First-principles data

Formula & Space group & Theory & Result \\
\hline
TaCuZn & Imma & PBE & ΔH$_{f}$ 0.00 eV per atom \\
Sn3Te2I2 & R-3m & HSE06 & calculated direct gap E$_{g}$^dir 0.86 eV \\
LaZnSi & P-6m2 & r2SCAN & D$_{calc}$ 5.68 g cm⁻³; DOS at E$_{F}$ 0.60 per eV per atom \\
orthorhombic RuOCl$_{2}$ (001) surface & No. 71 & r2SCAN+rVV10 & γ$_{surf}$ 0.15 J m⁻² \\